Relaxed structures from a DFT study of the etch step (*N)3SiF + HCl(g) → (*N)2SiClF + *NH (HCl breaking the Si-N back bond) on β-Si3N4(10-10) with 4.5 NH2 and 4.5 NH per nm²

They can include metastable forms, forms that only their symmetry keeps from distorting, and reference structures, such as a clean host or a free molecule. Many lattices were held, and may come from another functional. Learned potentials proposed many of the starting structures, and made any amorphous part.

A slab (1 Cl, 1 F, 29 H, 53 N and 36 Si atoms), relaxed in r2SCAN+rVV10 with the first 48 atoms held:
120
Lattice="11.5584 0 0 -1.5723 11.451 0 0 0 22.5" pbc="T T F"
H 10.957 0.417 6
H 8.768 2.325 6
H 6.58 4.234 6
H 4.391 6.142 6
H 2.203 8.051 6
H 0.014 9.96 6
H 4.838 0.961 7.159
H 2.649 2.869 7.159
H 0.461 4.778 7.159
H 9.831 6.686 7.159
H 7.642 8.595 7.159
H 5.454 10.504 7.159
Si 10.872 0.317 7.477
Si 8.683 2.225 7.477
Si 6.495 4.134 7.477
Si 4.306 6.042 7.477
Si 2.118 7.951 7.477
Si -0.071 9.859 7.477
N 5.232 0.477 7.955
N 9.247 0.663 7.975
N 3.044 2.386 7.955
N 7.058 2.571 7.975
N 0.855 4.294 7.955
N 4.87 4.48 7.975
N 10.225 6.203 7.955
N 2.681 6.388 7.975
N 8.037 8.111 7.955
N 0.493 8.297 7.975
N 5.848 10.02 7.955
N 9.863 10.205 7.975
N 0.355 1.511 8.179
N 9.725 3.42 8.179
N 7.536 5.328 8.179
N 5.348 7.237 8.179
N 3.159 9.145 8.179
N 0.971 11.054 8.179
Si 1.998 1.187 8.629
Si -0.191 3.095 8.629
Si 9.18 5.003 8.629
Si 6.991 6.912 8.629
Si 4.803 8.82 8.629
Si 2.614 10.729 8.629
Si 6.138 1.516 8.997
Si 3.95 3.425 8.997
Si 1.761 5.333 8.997
Si -0.427 7.242 8.997
Si 8.943 9.15 8.997
Si 6.754 11.059 8.997
N 7.255 0.601 9.938
N 5.063 2.509 9.941
N 2.874 4.417 9.944
N 0.689 6.333 9.936
N 10.06 8.235 9.939
N 7.87 10.144 9.945
N 2.104 1.238 10.367
N -0.064 3.171 10.36
N 9.312 5.1 10.36
N 7.105 7 10.357
N 4.908 8.893 10.365
N 2.727 10.798 10.368
Si 3.254 0.367 11.322
Si 1.052 2.25 11.322
Si 10.419 4.163 11.308
Si 8.22 6.08 11.308
Si 6.05 7.998 11.323
Si 3.887 9.916 11.318
Si 7.401 0.755 11.659
Si 5.206 2.66 11.663
Si 3.012 4.556 11.666
Si 0.803 6.424 11.651
Si 10.142 8.361 11.657
Si 8.018 10.291 11.673
N 9.033 0.417 12.134
N 6.839 2.327 12.126
N 4.644 4.235 12.143
N 2.448 6.144 12.121
N 9.668 9.958 12.131
N 0.179 7.944 12.166
N 4.158 1.463 12.276
N 1.961 3.346 12.302
N -0.209 5.2 12.325
N 9.094 7.157 12.318
N 6.979 9.072 12.286
N 4.795 11.001 12.267
N 0.17 1.224 12.4
N 9.527 3.133 12.365
N 7.336 5.04 12.364
N 5.148 6.971 12.395
N 3.056 8.944 12.539
N 0.854 10.831 12.527
Si 7.905 3.475 12.847
Si 10.097 1.569 12.858
Si 5.718 5.392 12.86
Si 3.509 7.295 12.863
Si -0.826 11.111 12.921
H 0.286 4.636 13.01
H 9.542 6.643 13.071
H 4.293 1.196 13.243
H 2.301 2.911 13.151
H 0.129 7.881 13.185
H 7.255 8.683 13.178
H 4.916 10.742 13.236
Si 1.923 9.858 13.448
F 2.775 10.846 14.394
N 3.409 6.914 14.544
N 10.006 1.36 14.568
N 7.835 3.219 14.554
N 5.694 5.137 14.569
N -0.94 11.097 14.625
H 9.084 1.599 14.926
H 6.92 3.456 14.931
H 2.488 6.688 14.889
H 4.807 5.439 14.965
Cl 1.039 8.772 15.006
H 9.7 11.389 14.953
H 10.698 1.888 15.09
H 8.534 3.731 15.081
H 6.44 5.621 15.058
H -0.609 10.305 15.148
H 3.847 7.556 15.195

A slab (1 Cl, 1 F, 29 H, 53 N and 36 Si atoms), relaxed in r2SCAN+rVV10 with the first 48 atoms held:
120
Lattice="11.5584 0 0 -1.5723 11.451 0 0 0 22.5" pbc="T T F"
H 10.956 0.417 6
H 8.768 2.326 6
H 6.58 4.234 6
H 4.391 6.142 6
H 2.203 8.051 6
H 0.014 9.96 6
H 4.838 0.961 7.159
H 2.649 2.87 7.159
H 0.461 4.778 7.159
H 9.831 6.686 7.159
H 7.642 8.595 7.159
H 5.454 10.504 7.159
Si 10.872 0.317 7.477
Si 8.683 2.225 7.477
Si 6.495 4.134 7.477
Si 4.306 6.042 7.477
Si 2.118 7.951 7.477
Si -0.071 9.859 7.477
N 5.232 0.477 7.956
N 9.247 0.663 7.975
N 3.044 2.386 7.956
N 7.058 2.571 7.975
N 0.855 4.294 7.956
N 4.87 4.48 7.975
N 10.225 6.203 7.956
N 2.681 6.388 7.975
N 8.037 8.111 7.956
N 0.493 8.297 7.975
N 5.848 10.02 7.956
N 9.863 10.205 7.975
N 0.355 1.511 8.179
N 9.725 3.42 8.179
N 7.536 5.328 8.179
N 5.348 7.237 8.179
N 3.159 9.145 8.179
N 0.971 11.054 8.179
Si 1.998 1.186 8.629
Si -0.19 3.095 8.629
Si 9.18 5.004 8.629
Si 6.991 6.912 8.629
Si 4.802 8.82 8.629
Si 2.614 10.729 8.629
Si 6.138 1.516 8.997
Si 3.95 3.425 8.997
Si 1.761 5.333 8.997
Si -0.427 7.242 8.997
Si 8.943 9.15 8.997
Si 6.754 11.059 8.997
N 7.256 0.602 9.94
N 5.066 2.51 9.941
N 2.879 4.419 9.941
N 0.691 6.317 9.925
N 10.044 8.232 9.931
N 7.872 10.146 9.944
N 2.11 1.248 10.372
N -0.057 3.186 10.363
N 9.316 5.109 10.359
N 7.114 7.011 10.361
N 4.907 8.903 10.369
N 2.722 10.8 10.372
Si 3.268 0.388 11.33
Si 1.066 2.275 11.326
Si 10.442 4.197 11.312
Si 8.253 6.108 11.313
Si 6.066 8.018 11.325
Si 3.899 9.937 11.326
H 0.853 8.732 11.55
Si 0.827 6.462 11.641
Si 7.419 0.778 11.658
Si 5.223 2.683 11.66
Si 3.029 4.581 11.66
Si 10.179 8.392 11.65
Si 8.04 10.315 11.666
N 0.266 8.042 12.02
N 9.057 0.446 12.125
N 6.865 2.36 12.114
N 4.669 4.266 12.129
N 2.477 6.179 12.099
N 9.699 9.993 12.111
N 4.178 1.485 12.278
N 1.976 3.378 12.293
N -0.208 5.276 12.309
N 9.163 7.183 12.295
N 6.996 9.101 12.275
N 4.805 11.029 12.27
N 0.194 1.255 12.42
N 9.559 3.174 12.392
N 7.368 5.086 12.395
N 5.17 7.006 12.419
N 0.875 10.841 12.539
N 3.054 8.972 12.551
Si 10.117 1.596 12.865
Si 7.927 3.506 12.855
Si 5.736 5.419 12.867
Si 3.523 7.319 12.873
Si -0.811 11.135 12.932
H 0.155 4.817 13.135
H 2.241 2.995 13.193
H 9.382 6.84 13.221
H 7.094 8.85 13.25
H 4.274 1.246 13.257
H 4.837 10.841 13.262
Si 1.925 9.869 13.5
F 2.782 10.856 14.439
N 10.01 1.372 14.574
N 7.834 3.225 14.558
N 5.688 5.139 14.572
N 3.417 6.928 14.551
N -0.928 11.11 14.635
H 9.083 1.604 14.924
H 6.914 3.456 14.925
H 2.483 6.758 14.893
H 4.794 5.428 14.96
Cl 1.003 8.749 14.975
H 9.718 11.418 14.963
H 10.692 1.905 15.104
H 8.525 3.73 15.104
H 6.423 5.617 15.083
H -0.622 10.296 15.14
H 3.883 7.553 15.2

A slab (1 Cl, 1 F, 29 H, 53 N and 36 Si atoms), relaxed in r2SCAN+rVV10 with the first 48 atoms held:
120
Lattice="11.5584 0 0 -1.5723 11.451 0 0 0 22.5" pbc="T T F"
H 10.957 0.417 6
H 8.768 2.325 6
H 6.58 4.234 6
H 4.391 6.142 6
H 2.203 8.051 6
H 0.014 9.96 6
H 4.838 0.961 7.159
H 2.649 2.869 7.159
H 0.461 4.778 7.159
H 9.831 6.686 7.159
H 7.642 8.595 7.159
H 5.454 10.504 7.159
Si 10.872 0.317 7.477
Si 8.683 2.225 7.477
Si 6.495 4.134 7.477
Si 4.306 6.042 7.477
Si 2.118 7.951 7.477
Si -0.071 9.859 7.477
N 5.232 0.477 7.955
N 9.247 0.663 7.975
N 3.044 2.386 7.955
N 7.058 2.571 7.975
N 0.855 4.294 7.955
N 4.87 4.48 7.975
N 10.225 6.203 7.955
N 2.681 6.388 7.975
N 8.037 8.111 7.955
N 0.493 8.297 7.975
N 5.848 10.02 7.955
N 9.863 10.205 7.975
N 0.355 1.511 8.179
N 9.725 3.42 8.179
N 7.536 5.328 8.179
N 5.348 7.237 8.179
N 3.159 9.145 8.179
N 0.971 11.054 8.179
Si 1.998 1.187 8.629
Si -0.191 3.095 8.629
Si 9.18 5.003 8.629
Si 6.991 6.912 8.629
Si 4.803 8.82 8.629
Si 2.614 10.729 8.629
Si 6.138 1.516 8.997
Si 3.95 3.425 8.997
Si 1.761 5.333 8.997
Si -0.427 7.242 8.997
Si 8.943 9.15 8.997
Si 6.754 11.059 8.997
N 7.245 0.592 9.942
N 5.065 2.511 9.95
N 0.694 6.321 9.949
N 10.066 8.233 9.948
N 7.873 10.134 9.942
N 2.881 4.423 9.954
N 4.914 8.918 10.345
N 2.73 10.84 10.349
N 2.105 1.284 10.358
N -0.083 3.192 10.361
N 9.286 5.097 10.363
N 7.102 7.006 10.352
Si 3.245 0.388 11.305
Si 1.036 2.272 11.319
Si 10.407 4.174 11.321
Si 8.233 6.1 11.314
Si 6.065 8.028 11.292
Si 3.879 9.948 11.285
Si 7.38 0.727 11.668
Si 5.207 2.642 11.677
Si 3.01 4.534 11.682
Si 0.804 6.449 11.67
Si 10.175 8.382 11.675
Si 8.004 10.273 11.67
N 9.019 0.401 12.106
N 6.848 2.314 12.138
N 0.267 8.035 12.132
N 4.654 4.222 12.163
N 2.452 6.124 12.177
N 9.651 9.966 12.152
N 4.156 1.444 12.292
N 1.967 3.336 12.287
N -0.229 5.251 12.28
N 5.137 6.987 12.341
N 9.148 7.165 12.298
N 2.943 8.889 12.307
N 6.976 9.06 12.285
N 4.769 10.98 12.297
N 0.136 1.256 12.399
N 9.52 3.158 12.419
N 7.327 5.082 12.394
N 0.771 10.795 12.367
Si 3.517 7.343 12.718
Si 1.322 9.232 12.731
Si 5.69 5.424 12.841
Si 10.049 1.559 12.853
Si 7.871 3.503 12.866
Si -0.854 11.147 12.894
H 4.336 1.115 13.232
H 8.724 7.378 13.193
H 2.078 3.061 13.254
H -0.412 5.233 13.272
H 6.662 9.145 13.261
H 4.925 10.661 13.258
F 1.285 9.042 14.346
N 9.801 1.231 14.515
N 7.591 3.409 14.569
N 5.44 5.427 14.565
N 3.486 7.359 14.551
N -0.776 11.059 14.599
H 9.211 0.463 14.808
H 3.926 6.471 14.874
H 4.133 8.143 14.868
H 7.841 2.509 14.964
H 5.709 4.536 14.978
H 5.993 6.149 15.026
H 2.566 7.517 14.954
H -0.098 10.442 15.019
H 8.063 4.124 15.114
H 9.923 11.077 15.126
Cl 5.615 9.498 15.181
H 10.323 1.643 15.272

A slab (1 F, 28 H, 53 N and 36 Si atoms), relaxed in r2SCAN+rVV10 with the first 48 atoms held:
118
Lattice="11.5584 0 0 -1.5723 11.451 0 0 0 22.5" pbc="T T F"
H 10.957 0.417 6
H 8.768 2.325 6
H 6.58 4.234 6
H 4.391 6.142 6
H 2.203 8.051 6
H 0.014 9.96 6
H 4.838 0.961 7.159
H 2.649 2.869 7.159
H 0.461 4.778 7.159
H 9.831 6.686 7.159
H 7.642 8.595 7.159
H 5.454 10.504 7.159
Si 10.872 0.317 7.477
Si 8.683 2.225 7.477
Si 6.495 4.134 7.477
Si 4.306 6.042 7.477
Si 2.118 7.951 7.477
Si -0.071 9.859 7.477
N 5.232 0.477 7.955
N 9.247 0.663 7.975
N 3.044 2.386 7.955
N 7.058 2.571 7.975
N 0.855 4.294 7.955
N 4.87 4.48 7.975
N 10.225 6.203 7.955
N 2.681 6.388 7.975
N 8.037 8.111 7.955
N 0.493 8.297 7.975
N 5.848 10.02 7.955
N 9.863 10.205 7.975
N 0.355 1.511 8.179
N 9.725 3.42 8.179
N 7.536 5.328 8.179
N 5.348 7.237 8.179
N 3.159 9.145 8.179
N 0.971 11.054 8.179
Si 1.998 1.187 8.629
Si -0.191 3.095 8.629
Si 9.18 5.003 8.629
Si 6.991 6.912 8.629
Si 4.803 8.82 8.629
Si 2.614 10.729 8.629
Si 6.138 1.516 8.997
Si 3.95 3.425 8.997
Si 1.761 5.333 8.997
Si -0.427 7.242 8.997
Si 8.943 9.15 8.997
Si 6.754 11.059 8.997
N 7.248 0.597 9.943
N 2.875 4.416 9.949
N 0.685 6.326 9.946
N 7.869 10.14 9.944
N 5.066 2.509 9.95
N 10.058 8.237 9.95
N 2.121 1.279 10.354
N -0.067 3.184 10.355
N 9.298 5.089 10.358
N 7.104 6.996 10.359
N 4.931 8.911 10.354
N 2.742 10.828 10.353
Si 3.245 0.369 11.302
Si 1.043 2.259 11.306
Si 10.406 4.156 11.307
Si 8.217 6.068 11.31
Si 6.029 7.979 11.313
Si 3.858 9.902 11.292
Si 7.362 0.72 11.668
Si 5.195 2.643 11.682
Si 3.003 4.528 11.679
Si 0.793 6.427 11.671
Si 10.164 8.356 11.679
Si 7.985 10.25 11.67
N 8.99 0.366 12.135
N 6.83 2.291 12.16
N 4.64 4.215 12.158
N 2.423 6.096 12.156
N 0.244 8.009 12.156
N 9.62 9.934 12.17
N 4.144 1.431 12.301
N 1.945 3.326 12.309
N -0.255 5.228 12.311
N 9.125 7.143 12.302
N 2.938 8.849 12.316
N 6.942 9.044 12.313
N 0.76 10.765 12.34
N 4.752 10.958 12.305
N 0.13 1.217 12.35
N 9.511 3.108 12.354
N 7.314 5.035 12.359
N 5.112 6.958 12.373
Si 1.321 9.204 12.743
Si 10.054 1.537 12.812
Si 3.48 7.282 12.826
Si 7.881 3.484 12.857
Si 5.698 5.404 12.891
Si -0.86 11.119 12.865
H 0.13 4.759 13.123
H 7.323 8.567 13.123
H 5.127 10.496 13.125
H 4.424 1.034 13.19
H 2.274 2.89 13.163
H 9.445 6.72 13.165
F 1.259 9.094 14.357
N 9.861 1.307 14.514
N 3.32 7.116 14.539
N 7.737 3.44 14.573
N 5.674 5.409 14.599
N -0.78 11.054 14.579
H 9.403 0.464 14.828
H 2.381 6.921 14.859
H 8.279 2.688 14.989
H 7.979 4.315 15.025
H 5.923 4.536 15.046
H 4.819 5.806 14.979
H -0.062 10.46 14.971
H 3.685 7.881 15.094
H 9.923 10.958 15.104
H 10.593 1.586 15.151

A slab (1 Cl, 1 F, 29 H, 53 N and 36 Si atoms), relaxed in r2SCAN+rVV10 with the first 48 atoms held:
120
Lattice="11.5584 0 0 -1.5723 11.451 0 0 0 22.5" pbc="T T F"
H 10.957 0.417 6
H 8.768 2.325 6
H 6.58 4.234 6
H 4.391 6.142 6
H 2.203 8.051 6
H 0.014 9.96 6
H 4.838 0.961 7.159
H 2.649 2.869 7.159
H 0.461 4.778 7.159
H 9.831 6.686 7.159
H 7.642 8.595 7.159
H 5.454 10.504 7.159
Si 10.872 0.317 7.477
Si 8.683 2.225 7.477
Si 6.495 4.134 7.477
Si 4.306 6.042 7.477
Si 2.118 7.951 7.477
Si -0.071 9.859 7.477
N 5.232 0.477 7.955
N 9.247 0.663 7.975
N 3.044 2.386 7.955
N 7.058 2.571 7.975
N 0.855 4.294 7.955
N 4.87 4.48 7.975
N 10.225 6.203 7.955
N 2.681 6.388 7.975
N 8.037 8.111 7.955
N 0.493 8.297 7.975
N 5.848 10.02 7.955
N 9.863 10.205 7.975
N 0.355 1.511 8.179
N 9.725 3.42 8.179
N 7.536 5.328 8.179
N 5.348 7.237 8.179
N 3.159 9.145 8.179
N 0.971 11.054 8.179
Si 1.998 1.187 8.629
Si -0.191 3.095 8.629
Si 9.18 5.003 8.629
Si 6.991 6.912 8.629
Si 4.803 8.82 8.629
Si 2.614 10.729 8.629
Si 6.138 1.516 8.997
Si 3.95 3.425 8.997
Si 1.761 5.333 8.997
Si -0.427 7.242 8.997
Si 8.943 9.15 8.997
Si 6.754 11.059 8.997
N 7.259 0.595 9.948
N 5.064 2.501 9.949
N 2.875 4.415 9.944
N 0.684 6.326 9.942
N 10.058 8.238 9.947
N 7.876 10.142 9.951
N 2.111 1.28 10.347
N -0.078 3.189 10.352
N 9.293 5.092 10.361
N 7.103 7.001 10.363
N 4.924 8.919 10.357
N 2.74 10.835 10.35
Si 3.27 0.401 11.291
Si 1.068 2.298 11.295
Si 10.419 4.18 11.312
Si 8.224 6.08 11.319
Si 6.039 7.995 11.321
Si 3.873 9.924 11.304
Si 7.382 0.747 11.675
Si 5.19 2.651 11.682
Si 3.004 4.545 11.674
Si 0.814 6.443 11.664
Si 10.179 8.352 11.668
Si 7.988 10.281 11.675
N 6.836 2.326 12.134
N 4.645 4.236 12.14
N 2.449 6.131 12.131
N 0.266 8.031 12.134
N 9.025 0.411 12.152
N 9.639 9.939 12.165
N 0.159 1.242 12.343
N 4.154 1.444 12.302
N 1.953 3.354 12.29
N -0.232 5.25 12.307
N 9.154 7.147 12.29
N 6.968 9.065 12.279
N 0.777 10.781 12.319
N 4.776 10.984 12.29
N 9.535 3.148 12.39
N 7.343 5.062 12.41
N 5.144 6.982 12.414
N 2.961 8.883 12.362
Si 1.335 9.22 12.743
Si -0.84 11.139 12.724
Si 10.093 1.576 12.845
Si 7.899 3.475 12.869
Si 5.703 5.39 12.88
Si 3.499 7.297 12.851
H 0.123 4.8 13.143
H 9.39 6.785 13.204
H 4.449 11.099 13.24
H 3.824 1.538 13.266
H 2.089 3.042 13.262
H 6.881 8.969 13.28
F 1.173 9.132 14.353
N 3.317 7.059 14.543
N 10.128 1.305 14.561
N 7.849 3.163 14.565
N 5.633 5.099 14.572
N -0.829 11.067 14.551
H 1.398 0.404 14.881
H 2.384 6.852 14.873
H -0.491 10.187 14.934
H 9.784 11.323 14.887
H 9.216 1.474 14.981
H 10.803 1.906 15.033
H 6.925 3.339 14.954
H 4.703 5.199 14.966
H 8.523 3.689 15.113
H 6.277 5.642 15.136
Cl 2.427 2.028 15.19
H 3.747 7.726 15.171

A slab (1 F, 28 H, 53 N and 36 Si atoms), relaxed in r2SCAN+rVV10 with the first 48 atoms held:
118
Lattice="11.5584 0 0 -1.5723 11.451 0 0 0 22.5" pbc="T T F"
H 10.957 0.417 6
H 8.768 2.325 6
H 6.58 4.234 6
H 4.391 6.142 6
H 2.203 8.051 6
H 0.014 9.96 6
H 4.838 0.961 7.159
H 2.649 2.869 7.159
H 0.461 4.778 7.159
H 9.831 6.686 7.159
H 7.642 8.595 7.159
H 5.454 10.504 7.159
Si 10.872 0.317 7.477
Si 8.683 2.225 7.477
Si 6.495 4.134 7.477
Si 4.306 6.042 7.477
Si 2.118 7.951 7.477
Si -0.071 9.859 7.477
N 5.232 0.477 7.955
N 9.247 0.663 7.975
N 3.044 2.386 7.955
N 7.058 2.571 7.975
N 0.855 4.294 7.955
N 4.87 4.48 7.975
N 10.225 6.203 7.955
N 2.681 6.388 7.975
N 8.037 8.111 7.955
N 0.493 8.297 7.975
N 5.848 10.02 7.955
N 9.863 10.205 7.975
N 0.355 1.511 8.179
N 9.725 3.42 8.179
N 7.536 5.328 8.179
N 5.348 7.237 8.179
N 3.159 9.145 8.179
N 0.971 11.054 8.179
Si 1.998 1.187 8.629
Si -0.191 3.095 8.629
Si 9.18 5.003 8.629
Si 6.991 6.912 8.629
Si 4.803 8.82 8.629
Si 2.614 10.729 8.629
Si 6.138 1.516 8.997
Si 3.95 3.425 8.997
Si 1.761 5.333 8.997
Si -0.427 7.242 8.997
Si 8.943 9.15 8.997
Si 6.754 11.059 8.997
N 7.249 0.599 9.945
N 5.061 2.508 9.947
N 2.873 4.415 9.946
N 0.685 6.325 9.943
N 10.058 8.236 9.947
N 7.87 10.144 9.947
N 2.124 1.274 10.354
N -0.068 3.177 10.358
N 9.302 5.085 10.359
N 7.113 6.992 10.36
N 4.936 8.908 10.354
N 2.746 10.821 10.353
Si 3.245 0.358 11.302
Si 1.044 2.249 11.309
Si 10.412 4.155 11.31
Si 8.228 6.069 11.312
Si 6.044 7.983 11.312
Si 3.868 9.9 11.296
Si 7.371 0.727 11.673
Si 5.183 2.637 11.674
Si 2.992 4.53 11.672
Si 0.796 6.432 11.666
Si 10.166 8.363 11.675
Si 7.993 10.27 11.677
N 9.001 0.393 12.145
N 6.814 2.302 12.146
N 2.428 6.103 12.145
N 0.248 8.009 12.149
N 4.626 4.212 12.151
N 9.629 9.938 12.159
N 4.136 1.428 12.301
N 1.943 3.326 12.308
N -0.245 5.229 12.312
N 9.135 7.141 12.308
N 2.954 8.84 12.325
N 6.952 9.053 12.306
N 0.771 10.751 12.339
N 4.757 10.964 12.303
N 0.148 1.207 12.357
N 9.52 3.117 12.369
N 7.333 5.032 12.375
N 5.137 6.948 12.374
Si 1.332 9.194 12.743
Si 10.085 1.543 12.849
Si 3.501 7.272 12.825
Si 7.895 3.455 12.852
Si 5.705 5.371 12.855
Si -0.846 11.109 12.877
H 0.161 4.747 13.107
H 9.514 6.684 13.129
H 7.31 8.606 13.142
H 4.426 1.028 13.184
H 2.287 2.883 13.152
H 5.096 10.535 13.156
F 1.271 9.058 14.356
N 10.066 1.277 14.549
N 3.374 7.05 14.536
N 7.845 3.196 14.559
N 5.649 5.141 14.567
N -0.767 11.035 14.582
H 2.423 7.026 14.884
H 9.18 1.517 14.982
H 6.939 3.428 14.957
H 4.755 5.439 14.953
H -0.122 10.382 15
H 10.829 1.699 15.064
H 8.561 3.69 15.08
H 6.384 5.628 15.069
H 3.887 7.719 15.101
H 9.915 11.088 15.082
